DFT results

compound & space group & system & method & result & measured \\
\hline
K$_{2}$MgHgBr$_{6}$ & P4/mmm, No. 123 & at 4.5 gigapascals & PBEsol & lattice constant a 5.169 Å; lattice constant c 10.46 Å; density 4.652 g/cm³; mean distance to the nearest neighbour 2.758 Å; mean distance from the Mg site to its 6 nearest neighbours 2.557 Å & - \\
Pd$_{4}$Au$_{3}$Ag$_{2}$In$_{3}$ & P$\bar{3}$m1, No. 164 & - & r²SCAN & lattice constant a 4.598 Å; lattice constant c 11.34 Å; density 12.61 g/cm³; mean distance to the nearest neighbour 2.770 Å; shortest distance from Au to its first shell of neighbours 2.771 Å; longest distance from Au to its first shell of neighbours 3.268 Å & - \\
KScPBr & R3m, No. 160 & - & PBE & lattice constant a 4.030 Å; lattice constant c 23.16 Å; density 2.980 g/cm³; mean distance to the nearest neighbour 2.851 Å & - \\
ZrTi4V2N7 & R3m & +1% biaxial strain in the (0001) plane & PBE & lattice constant a 3.044 Å; lattice constant c 51.32 Å; density 5.839 g/cm³; mean distance to the nearest neighbour 2.124 Å; shortest distance from Ti to its first shell of neighbours 2.119 Å; longest distance from Ti to its first shell of neighbours 2.149 Å & - \\
Hf$_{5}$NbN$_{6}$ & P$\bar{3}$m1, No. 164 & - & r²SCAN & lattice constant a 3.181 Å; lattice constant c 15.57 Å; density 13.02 g/cm³; mean distance to the nearest neighbour 2.237 Å; shortest distance from N to its first shell of neighbours 2.200 Å; longest distance from N to its first shell of neighbours 2.265 Å & - \\
CaCu5-type LaNi$_{5}$ & P6/mmm, No. 191 & biaxially strained by -0.8% in the (0001) plane & PBEsol & lattice constant a 4.877 Å; lattice constant c 3.943 Å; density 8.839 g/cm³; mean distance to the nearest neighbour 2.488 Å; shortest distance from Ni to its first shell of neighbours 2.423 Å; longest distance from Ni to its first shell of neighbours 2.439 Å & unstrained LaNi5 (CaCu5 type, P6/mmm): a = 5.016, c = 3.982 Å; unstrained LaNi5 (P6/mmm): density 8.3 g/cm³ \\
Fe4Co3 & R-3m & - & PBE & lattice constant a 2.535 Å; lattice constant c 43.39 Å; density 8.258 g/cm³; mean distance to the nearest neighbour 2.502 Å; shortest distance from Co to its first shell of neighbours 2.465 Å; longest distance from Co to its first shell of neighbours 2.542 Å & - \\
ordered Mg$_{0.375}$Zn$_{0.625}$O & P3m1, No. 156 & uniaxial [1$\bar{1}$00] strain of +1% & PBEsol & lattice constant a 3.277 Å; lattice constant c 20.60 Å; density 4.606 g/cm³; mean distance to the nearest neighbour 1.975 Å; shortest distance from Zn to its first shell of neighbours 1.976 Å; longest distance from Zn to its first shell of neighbours 1.992 Å & - \\
MnFe$_{2}$Pd$_{4}$Pt$_{5}$ & Pmm2, No. 25 & uniaxial [010] strain of +2% & PBEsol & lattice constant a 3.814 Å; lattice constant b 3.928 Å; lattice constant c 11.48 Å; density 15.14 g/cm³; mean distance to the nearest neighbour 2.690 Å; shortest distance from Pd to its first shell of neighbours 2.679 Å & - \\
Zn$_{6}$CN$_{2}$Te & Pmn2$_{1}$, No. 31 & biaxially strained by +1.2% in the (100) plane & PBE & lattice constant a 9.895 Å; lattice constant b 6.183 Å; lattice constant c 6.547 Å; density 4.643 g/cm³; mean distance to the nearest neighbour 1.981 Å; shortest distance from Zn to its first shell of neighbours 1.909 Å & - \\
Ge$_{2}$BiSb$_{3}$Te$_{8}$ & Cm, No. 8 & - & r²SCAN & lattice constant a 27.14 Å; lattice constant b 4.302 Å; lattice constant c 7.493 Å; density 6.632 g/cm³; mean distance to the nearest neighbour 2.913 Å; β of the conventional cell 94.93 ° & - \\
ordered Cd$_{0.5}$Zn$_{0.5}$Se & R3m, No. 160 & - & PBEsol & lattice constant a 4.134 Å; lattice constant c 20.45 Å; density 5.524 g/cm³; mean distance to the nearest neighbour 2.491 Å; shortest distance from Zn to its first shell of neighbours 2.434 Å; longest distance from Zn to its first shell of neighbours 2.496 Å & - \\